Calculated properties

With detailed balance with unit sticking on RPBE//rev-vdW-DF2, we obtain for atomic Cl adsorbed on Si/Ti-terminated C54-TiSi2(131) (axes a < b < c) (remark: the same calculation in rev-vdW-DF2 missed its lab check on binding energies) a log10 of the desorption rate constant in s⁻¹ (200 °C) of -26.8, a log10 of the desorption rate constant in s⁻¹ (300 °C) of -19.7 and a log10 of the desorption rate constant in s⁻¹ (400 °C) of -14.7.
Calculations on the gas-phase dissociation Ga(acac)2 → Ga(acac) + acac (acac: acetylacetonato) with r2SCAN-D4//ωB97X-D3(BJ) (remark: not checked against measurements) yield a bond dissociation energy at 0 K of 2.19 eV.
With ωB97M-V//ωB97X-D3(BJ), we obtain for the breakup of the gaseous As(SH)⁺ ion into a singly charged arsenic cation and neutral SH (remark: not checked against measurements; an atom's spin-orbit lowering may be too small) a dissociation energy at 0 K of 3.99 eV.
With LAK on r2SCAN geometries, we obtain for an O atom (bonded to 2 Ga and 1 Zn; 3.58 Å from the defect) at interstitial H (charge -1; as a hydroxyl; nearest metals Zn at 2.7 Å, In at 2.7 Å, Ga at 3.0 Å, Ga at 3.1 Å and In at 3.2 Å) in low-density a-InGaZnO4 (ρ = 5.24 g/cm³) (remark: such values missed their lab check; a learned potential made the glass; metals trap two of the electrons, and in HSE06 such forms are almost never as stable as charge +1; includes a lasting rearrangement of the glass) a quadrupole coupling C_Q of ¹⁷O of 4.19 MHz.